formula & functional & remark & result \\
\hline
non-crystalline 77SiO$_2$–23TiO$_2$ (mol%) & r2SCAN+rVV10 & a learned potential made the glass & harmonic vibrational heat capacity per unit mass at 500 K 0.924 J/(g K); harmonic vibrational heat capacity per unit mass at 600 K 0.981 J/(g K) \\
non-crystalline 25.8La$_2$O$_3$–40.3TiO$_2$–34HfO$_2$ (mol%) & r2SCAN+rVV10 & a learned potential made the glass & harmonic vibrational heat capacity per unit mass at 500 K 0.422 J/(g K); harmonic vibrational heat capacity per unit mass at 600 K 0.434 J/(g K) \\
a-Ca$_{55}$Mg$_{45}$ & DFT (r2SCAN) & a learned potential made the glass & harmonic vibrational heat capacity per unit mass at 500 K 0.745 J/(g K); harmonic vibrational heat capacity per unit mass at 600 K 0.748 J/(g K) \\
amorphous Si93La7 oxide & r2SCAN+rVV10 & a learned potential made the glass; the cells have voids & harmonic vibrational heat capacity per unit mass at 500 K 0.867 J/(g K); harmonic vibrational heat capacity per unit mass at 600 K 0.924 J/(g K) \\
amorphous Si50Se50 & r2SCAN+rVV10 & a learned potential made the glass & harmonic vibrational heat capacity per unit mass at 500 K 0.441 J/(g K); harmonic vibrational heat capacity per unit mass at 600 K 0.449 J/(g K) \\
amorphous C43B38Si19 at 2.527 g/cm³ & r2SCAN+rVV10 & a learned potential made the glass & harmonic vibrational heat capacity per unit mass at 100 K 0.148 J/(g K); harmonic vibrational heat capacity per unit mass at 150 K 0.332 J/(g K); harmonic vibrational heat capacity per unit mass at 200 K 0.528 J/(g K); harmonic vibrational heat capacity per unit mass at 250 K 0.709 J/(g K); harmonic vibrational heat capacity per unit mass at 300 K 0.867 J/(g K); harmonic vibrational heat capacity per unit mass at 400 K 1.11 J/(g K) \\
non-crystalline 71HfO$_2$–29Ta$_2$O$_5$ (mol%) & r2SCAN+rVV10 & a learned potential made the glass & harmonic vibrational heat capacity per unit mass at 500 K 0.331 J/(g K); harmonic vibrational heat capacity per unit mass at 600 K 0.342 J/(g K) \\
non-crystalline 73TiO$_2$–27PbO (mol%) & r2SCAN+rVV10 & a learned potential made the glass & harmonic vibrational heat capacity per unit mass at 100 K 0.186 J/(g K); harmonic vibrational heat capacity per unit mass at 150 K 0.275 J/(g K); harmonic vibrational heat capacity per unit mass at 200 K 0.345 J/(g K); harmonic vibrational heat capacity per unit mass at 250 K 0.397 J/(g K); harmonic vibrational heat capacity per unit mass at 300 K 0.435 J/(g K); harmonic vibrational heat capacity per unit mass at 400 K 0.484 J/(g K) \\
non-crystalline 43.7SiO$_2$–41.4HfO$_2$–14.9La$_2$O$_3$ (mol%) & r2SCAN+rVV10 & a learned potential made the glass & harmonic vibrational heat capacity per unit mass at 500 K 0.437 J/(g K); harmonic vibrational heat capacity per unit mass at 600 K 0.455 J/(g K) \\
non-crystalline Ta$_{60}$Si$_{20}$N$_{20}$ & DFT (r2SCAN) & a learned potential made the glass; some cells are partly ordered & harmonic vibrational heat capacity per unit mass at 500 K 0.201 J/(g K); harmonic vibrational heat capacity per unit mass at 600 K 0.204 J/(g K) \\
a-Co$_{74}$B$_{14}$Si$_7$Al$_5$ & DFT (r2SCAN) & a learned potential made the glass & harmonic vibrational heat capacity per unit mass at 100 K 0.229 J/(g K); harmonic vibrational heat capacity per unit mass at 150 K 0.327 J/(g K); harmonic vibrational heat capacity per unit mass at 200 K 0.386 J/(g K); harmonic vibrational heat capacity per unit mass at 250 K 0.423 J/(g K); harmonic vibrational heat capacity per unit mass at 300 K 0.446 J/(g K); harmonic vibrational heat capacity per unit mass at 400 K 0.474 J/(g K) \\
non-crystalline Si$_{91}$O$_9$ (mass density 2.122 g cm⁻³) & r2SCAN+rVV10 & a learned potential made the glass & harmonic vibrational heat capacity per unit mass at 500 K 0.844 J/(g K); harmonic vibrational heat capacity per unit mass at 600 K 0.866 J/(g K) \\
amorphous Hf67Si27Zr6 oxide & r2SCAN+rVV10 & a learned potential made the glass & harmonic vibrational heat capacity per unit mass at 500 K 0.392 J/(g K); harmonic vibrational heat capacity per unit mass at 600 K 0.408 J/(g K) \\
non-crystalline SiO$_{1.607}$N$_{0.262}$ & r2SCAN+rVV10 & a learned potential made the glass; the cells have voids & harmonic vibrational heat capacity per unit mass at 500 K 0.967 J/(g K); harmonic vibrational heat capacity per unit mass at 600 K 1.03 J/(g K) \\
non-crystalline As$_{31}$Ge$_{16}$Se$_{53}$ & r2SCAN+rVV10 & a learned potential made the glass & harmonic vibrational heat capacity per unit mass at 100 K 0.220 J/(g K); harmonic vibrational heat capacity per unit mass at 150 K 0.266 J/(g K); harmonic vibrational heat capacity per unit mass at 200 K 0.288 J/(g K); harmonic vibrational heat capacity per unit mass at 250 K 0.300 J/(g K); harmonic vibrational heat capacity per unit mass at 300 K 0.307 J/(g K); harmonic vibrational heat capacity per unit mass at 400 K 0.315 J/(g K) \\
non-crystalline 33.3Bi$_2$O$_3$–66.7ZrO$_2$ (mol%) & r2SCAN+rVV10 & a learned potential made the glass; the cells have voids & harmonic vibrational heat capacity per unit mass at 500 K 0.353 J/(g K); harmonic vibrational heat capacity per unit mass at 600 K 0.362 J/(g K) \\